First-principles data

orthorhombic silicon(II) sulfide (SiS) [Imma, no. 74]
functional: HSE06+D3
calculated energy band gap: 0.96 eV